First-principles data

Within PBE+D3(BJ), InAlO3 (space group Cm) is found to have a CBM effective mass of 0.27 mₑ. Li4Ta3NbO12 (space group R3) was studied in DFT-PBEsol (remark: doubtful), where its CBM effective mass equals 1.12 mₑ. Cd6SSe2Te3 (space group Cm) was studied in DFT-PBE, where its CBM effective mass equals 0.05 mₑ. Within DFT-PBEsol, ScAl2InO6 (space group R3) is found to have a CBM effective mass of 0.41 mₑ. B4PN3 (space group P-43m) was studied in DFT-PBEsol, where its CBM effective mass equals 0.35 mₑ. zirconium orthogermanate (space group F222) was studied in DFT-PBEsol, where its CBM effective mass equals 0.60 mₑ. A two-dimensional crystal of Ge4SSeTe2 (space group Pm) (1 layer thick) was studied in DFT (LDA) (remark: doubtful), where its CBM effective mass equals 0.19 mₑ. boron nitride (space group P-6m2) was studied in DFT-PBEsol, where its CBM effective mass equals 0.83 mₑ. scandium orthoaluminate (space group R-3c) was studied in DFT-PBE, where its CBM effective mass equals 2.15 mₑ. CaSn3Ta4O14 (space group R-3m) was studied in SCAN, where its CBM effective mass equals 0.85 mₑ. A sheet of BiSbSeTe2 (space group R3m) (1 layer) was studied in PBEsol+D3(BJ), where its CBM effective mass equals 0.10 mₑ. Within TASK, rhombohedral antimony(III) iodide (space group R-3) (remark: doubtful) is found to have a CBM effective mass of 0.95 mₑ. Sc3GaB5Al3N12 (space group P31m) was studied in DFT-r2SCAN, where its CBM effective mass equals 1.27 mₑ. Ba2SrCaTi4O12 (space group I4/mmm) was studied in vdW-DF-cx, where its CBM effective mass equals 0.55 mₑ. Na3ICl2 (space group C2/c) was studied in DFT-PBEsol, where its CBM effective mass equals 0.34 mₑ. YScInN3 (space group P3m1) was studied in BLYP, where its CBM effective mass equals 0.49 mₑ. Within GLLB-SC, a two-dimensional crystal of SnSSe (space group C2/m) (number of layers: 2) (remark: doubtful) is found to have a CBM effective mass of 0.36 mₑ. Within PBE+D3(BJ), WMoS2Se2 (space group Pm) (remark: doubtful) is found to have a CBM effective mass of 0.73 mₑ. Within LDA (VWN), MoSeTe (space group P63mc) is found to have a CBM effective mass of 0.53 mₑ. Within DFT (LDA), a two-dimensional crystal of In2SeS (space group R3m) (number of layers: 2) is found to have a CBM effective mass of 0.18 mₑ. A two-dimensional crystal of 3R-molybdenum(IV) sulfide (1 layer thick) was studied in SCAN, where its CBM effective mass equals 0.46 mₑ. Hf3S3TeSe2 (space group P31m) was studied in GLLB-SC, where its CBM effective mass equals 0.54 mₑ. Within rev-vdW-DF2, InGaS2 (space group R3m) is found to have a CBM effective mass of 0.15 mₑ. Al6As2PSb3 (space group Cm) was studied in DFT-PBE, where its CBM effective mass equals 0.11 mₑ. A two-dimensional crystal of arsenic(III) selenide (space group C2/m) (number of layers: 2) was studied in PBE+D3(BJ), where its CBM effective mass equals 0.13 mₑ. Within DFT-PBE, matlockite-type BaFCl (space group P4/nmm) is found to have a CBM effective mass of 0.58 mₑ. A sheet of HfZr2Se6 (space group R-3) (1 layer) was studied in r2SCAN+D3(BJ), where its CBM effective mass equals 0.40 mₑ. A two-dimensional crystal of rhombohedral antimony(III) selenide (1 layer thick) was studied in PBE+D3(BJ), where its CBM effective mass equals 0.12 mₑ. A sheet of Hf4TiS10 (space group C2/m) (2 layers) was studied in DFT (LDA), where its CBM effective mass equals 0.56 mₑ. Within GLLB-SC, ZnSiN2 (space group P3m1) is found to have a CBM effective mass of 0.27 mₑ. Within LDA (VWN), Na5Li3O4 (space group P-43m) is found to have a CBM effective mass of 0.40 mₑ. Within r2SCAN+D4, In2AlGaS2Se2 (space group Pm) is found to have a CBM effective mass of 0.19 mₑ.